Computed values

Formula  Case  Theory  Effective coordination number of Hf  Average bond length of Hf [Å]  Effective coordination number of N  Average bond length of N [Å]
ZB Al0.67Sc0.33N containing 8.33% calcium and 8.33% hafnium (cation basis)  fully relaxed Al24Sc16Hf4Ca4N48 supercell, one special quasi-random structure  r²SCAN+rVV10  3.9  2.044  3.7  1.985